Simulation summary

Q: What does DD-PBE0 on HSE06 geometries give for the H interstitial adjacent to a Ti-for-Al substitution in aluminum nitride (charge -2, spin 1, about Cs symmetry, nucleus: N with 3 Al at 1.81 to 1.84 Å and 1 Ti at 2.19 Å, 2.19 Å from the atom with the most spin)?
A: The isotropic part of the nitrogen-14 hyperfine tensor is -2.17 MHz, the axial part b of the ¹⁴N hyperfine interaction (A∥ = a$_{iso}$ + 2b) is -0.48 MHz, the C$_{Q}$(¹⁴N) is -0.29 MHz and the N↑ − N↓ in the atom's Voronoi cell is 0.049 electrons.